Calculated properties

Task: estimate the PBE result for Pt-covered Rh(111) held at 250 °C under 100 Pa (remark: counted from water less hydrogen).
Answer: ΔE_O 1.92 eV